Computed values

formula & case & functional & metastable (0/1-) CTL above the VBM [eV] & metastable (0/1-) CTL below the CBM [eV] & metastable (1-/2-) CTL above the VBM [eV] & metastable (1-/2-) CTL below the CBM [eV] \\
\hline
ferroelectric orthorhombic HfO2 & Y–H defect pair (Y_Hf–H_i) & HSE06 & 5.69 & 0.39 & 2.46 & 3.62 \\